Simulation summary

ωB97X-D3(BJ) run on entrance-channel complex of the protolysis HfI4(g) + (CH3)3CNH2(g) → Hf((CH3)3CNH)I3(g) + HI(g), singlet finished: interatomic distance R(Hf-I) for the bond cleaved during the reaction = 2.73 Å, Mayer bond order (MBO) of the Hf–I bond cleaved during the reaction = 1.06, interatomic distance R(H-N) for the bond cleaved during the reaction = 1.02 Å, Mayer bond order (MBO) of the H–N bond cleaved during the reaction = 0.94, Hf–N distance (bond formed in the reaction) = 2.39 Å, hafnium-nitrogen bond order from Mayer analysis for the bond that the reaction forms = 0.42
r²SCAN run on beta-gallium oxide, Mg on the Ga site (Mg_Ga), charge -1, at a 6-fold site of Ga, Cs symmetry, atom: the defect's Mg, with 6 O as neighbours finished: largest principal self-force constant with all other atoms frozen = 13.9 eV/Å², on-site IFC (intermediate axis, other atoms fixed) = 13.6 eV/Å², minimum principal value of the onsite force-constant tensor Φii (all other atoms clamped) = 9.70 eV/Å²
harmonic transition-state theory on optB88-vdW//rev-vdW-DF2 run on elementary step Hf(CH2)(CH3)* → Hf(CH3)* + CH2* on HfN(100) with mixed Hf/N termination (remark: the same calculation in rev-vdW-DF2 missed its lab check on barriers) finished: log10 of the forward rate coefficient in s⁻¹ at 200 °C = -4.6, log10 of the forward rate coefficient in s⁻¹ at 300 °C = -1.7, log10 of the forward rate coefficient in s⁻¹ at 400 °C = 0.4, log10 of the reverse rate constant in s⁻¹ at 300 °C, per site at unit coverages = 12.0
rev-vdW-DF2 with HSE06 band edges run on Al4Sb3As (P-43m), Fe on the Al site (Fe_Al), an ordered alloy, with the pure elements as reservoirs (remark: not checked against measurements) finished: energy of defect formation with the Fermi level at the gap centre = 2.04 eV, stable charge state q at midgap EF = 0.00 e
ωB97X-D3(BJ) run on the transition state of the gas-phase protolysis B(CH3)3 + CH3OH → B(CH3)2(OCH3) + CH4, singlet path finished: bond-forming H···C distance = 1.39 Å, forming-bond H-C Mayer BO = 0.41
ωB97X-D3(BJ) run on gas-phase protolysis TiCp(OH)Cl2 + H2O → TiCp(OH)2Cl + HCl finished: Ti–Cl interatomic distance for the bond that reacts in the first reactant = 2.23 Å, Mayer bond order (MBO) of the reactive Ti–Cl bond in the first reactant = 1.09, Hirshfeld atomic charge on titanium in reactant 1 = 0.41 e, length of the reacting H–O bond in the second reactant = 0.96 Å, Mayer bond order (MBO) of the reactive H–O bond in the second reactant = 1.00
r2SCAN ΔSCF on r2SCAN+rVV10 geometries run on hydroxylated monoclinic HfO2(-111), with 2.3 terminal OH, 2.3 bridging OH and 2.3 H2O per nm², surface Hf atom (bonded to 6 O, and to N of the adsorbate; 1.9 Å below the adsorbate-free surface's top heavy atom) beside reacted Hf(NMe2)4 (split into C6H19HfN3 (with H from the slab, on Hf and O) and C2H7N (with H from the slab, with no bond to the surface)), coverage 0.76 per nm² (remark: its lab check passed, but had no case like this; its calibration, in a metal, may not carry over; other products may be lower; less sure for a transition metal in a compound) finished: EB(Hf 4f7/2) (adsorbate-free surface E_vac = 0, calibrated to one experimental line) = 20.79 eV
r²SCAN run on amorphous oxide with a metal composition of In:Ga:Zn = 3:2:1, Ga atom (bonded to 4 O at 1.86 to 1.91 Å), defect-free, quenched sample 5 (remark: such values missed their lab check; a learned potential made the glass) finished: nuclear quadrupole coupling constant C_Q of ⁷¹Ga = 12.9 MHz, quadrupolar asymmetry = 0.73
r2SCAN+rVV10//rev-vdW-DF2 run on HCHO on ruthenium(0001) with a Me-amd precoverage of 3.1 per nm², 1.59 nm² cell, Me-amd: N,N'-dimethylacetamidinate (remark: the same calculation in rev-vdW-DF2 missed its lab check on clean surfaces; the clean surface's cell may differ in width) finished: change in adsorbate binding energy from the clean surface (positive = weakened, negative = strengthened) = 0.17 eV
GGA-PBEsol run on a single Nb adatom at a B step (with a triangular microfacet) of Au(111) (remark: the same calculation in r2SCAN+rVV10 missed its lab check on barriers) finished: hop barrier on the terrace at the top of the step = 0.147 eV
HSE run on CuAu-I ordered InGaAs2 (P-4m2), Te on As's site next to a vacancy of Ga, an ordered alloy, in its lowest form at each charge (remark: not checked against measurements) finished: lowest principal elastic dipole moment at charge -1 and EF = Ev (positive sign: defect expands the lattice) = -3.2 eV, intermediate principal value of the elastic dipole tensor (positive = expansive) for charge state -1, Fermi level at the VBM = 0.2 eV, P1 in the -1 charge state for EF = Ev (elastic dipole principal values ordered P1 ≥ P2 ≥ P3, positive for dilatation of the crystal) = 0.8 eV
HSE run on tetragonal (P42/nmc) HfO2 with Al on 9.38% of the cation sites and V on 9.38% of the cation sites, stress-free, one quasi-random Hf26Al3V3O64 cell (remark: not checked against measurements; the tetragonal cell is distorted, and is tetragonal only on average) finished: shortest lattice parameter of the pseudocubic cell = 5.008 Å, intermediate axis length of the pseudocubic unit cell = 5.042 Å, max(apc, bpc, cpc) = 5.279 Å
r²SCAN run on zinc-blende GaAs (F-43m), He migration by the interstitial mechanism, path: the lowest for long-range travel, charge 0 (remark: this method missed its lab check) finished: lowest eigenvalue of the saddle-point elastic dipole tensor relative to the orientation-averaged ground state (positive for lattice expansion) = -2.1 eV, middle eigenvalue of ΔP = P_saddle − ⟨P_ground state⟩, with ⟨ ⟩ the average over orientations (positive for lattice expansion) = 3.0 eV, largest principal value of the saddle-point elastic dipole tensor relative to the orientationally averaged ground-state dipole tensor (positive for lattice expansion) = 3.0 eV
r2SCAN on HSE06 geometries run on diamond-cubic germanium (Fd-3m), defect pair of substitutional N and substitutional In (N_Ge–In_Ge), at the measured lattice, charge -1, spin 1/2, about C3v symmetry, nucleus: Ge with 4 Ge at 2.45 to 2.46 Å, 8.27 Å from the atom with the most spin, mean of 6 alike (remark: the cell is far too small for this state; sensitive to the k-mesh) finished: net spin within the atom's Voronoi cell = 0.009 electrons
r2SCAN-D4//ωB97X-D3(BJ) run on an intermediate of the gas-phase oxidative addition Rh(EtCp) + SiH2Cl2 → RhH(SiHCl2)(EtCp), triplet, with both the old and the new bonds (remark: not checked against measurements) finished: enthalpy change from the free reactants at 298 K = -176.4 kJ/mol
ωB97M-V/SMD//B3LYP-D4 run on the aqueous cleavage of the Si-Ge bond of SiH(OH)2-GeH3 (a cluster model of SiGe) by OH⁻ with N(CH3)4⁺, 3 further explicit waters, etchant at 1 mol/L, its parts already together, associative path (remark: this method missed its lab check) finished: Gibbs free energy of association of the separated reactants into the reactant complex at 25 °C = -14.9 kJ/mol, Gibbs activation energy ΔG‡ of TS1 measured from the separate reactants (2 H transfers with formation of the Si-O bond, 25 °C) = 29.9 kJ/mol, relative free energy ΔG of the adduct IM1 at 25 °C (separated reactants taken as zero) = -4.3 kJ/mol, Gibbs free energy change at 25 °C from the separated reactants to the second intermediate, with the bond broken and a new group bonded to the central atom = -56.5 kJ/mol, Gibbs free energy change at 25 °C from the isolated reactants to the third transition state (transfer of hydrogen) = -37.2 kJ/mol, free energy of the product complex with respect to the isolated reactants at 25 °C = -113.9 kJ/mol
PBE0-D3(BJ)//ωB97X-D3(BJ) run on the reactant complex of the gas-phase ligand exchange WHBr4 + AlH3 → WH2Br3 + AlH2Br, doublet (remark: not checked against measurements; strong spin-orbit coupling is left out) finished: enthalpy change from the free reactants at 298 K = -117.4 kJ/mol
ωB97M-V//ωB97X-D3(BJ) run on gaseous La(tBu)2, name: bis(tert-butyl)lanthanum (remark: not checked against measurements) finished: ionization energy (adiabatic) = 4.42 eV
rev-vdW-DF2 run on SiH3Cl adsorbed on Si-terminated IrSi(011) (axes b < a < c) with 8.9 Cl per nm² adsorbed beforehand, 1.57 nm² cell (remark: this method missed its lab check on clean surfaces; an adsorbed state may be short-lived) finished: change in adsorbate binding energy from the clean surface (positive = weakened, negative = strengthened) = 0.13 eV
ωB97M-V//ωB97X-D3(BJ) run on NbCl4⁺ + CF3⁻ channel in the electron-impact ion-pair dissociation of gas-phase Nb(CF3)Cl4 (remark: not checked against measurements) finished: 0 K thermochemical threshold energy = 7.50 eV
GGA-PBEsol run on β-phase Si3N4 (0001) surface with areal densities of 6.0 NH2/nm² and 6.0 NH/nm², band of the twist of NH2 bonded to Hf and Si (mixed with the wag of NH2 bonded to Hf and Si; 2 modes per cell) at the reacting site before the step N-H* + N-HfCl3* → (N)2HfCl2* + HCl (earlier: HfCl4 binds at N-H and loses Cl as HCl), 1.5 nm² cell (remark: such values missed their lab check in r2SCAN+rVV10) finished: intensity-weighted band center in the harmonic approximation = 943 cm^-1
optB88-vdW//rev-vdW-DF2 run on AlCl3 adsorbate on the Al termination of Al3Ti(110) with an existing N(CH3)2 adlayer (3.6 N(CH3)2 nm⁻²), 1.4 nm² cell (remark: the same calculation in rev-vdW-DF2 missed its lab check on clean surfaces) finished: adsorbate binding energy (negative = attractive) = -1.77 eV, change in adsorbate binding energy from the clean surface (positive = weakened, negative = strengthened) = 0.28 eV
rev-vdW-DF2 on r2SCAN+rVV10 geometries run on a-GeSe2, reaction Ge-Se + HF → Ge-F + H-Se of one molecule with one Ge-Se bond, at one 2.44 Å bond picked for a low transition state, with the attacked Ge bonded to 2 Se, and the leaving Se to 2 Ge at an angle of 94° to the bond (remark: not checked against measurements; a learned potential made the glass) finished: energy of the pre-reaction complex relative to the gas-phase molecule and the bare glass = -0.36 eV
r2SCAN+rVV10 run on unsupported (010) nanosheet comprising 6 cationic layers of m-Hf0.5Zr0.5O2 (P21/c), Hf and Zr in alternate planes, at +3% biaxial strain, bare (remark: not checked against measurements) finished: in-plane polar displacement of cations relative to anions at the film centre (magnitude) = 0.102 Å, unsigned cation–anion polar displacement along the film normal at mid-thickness = 0.006 Å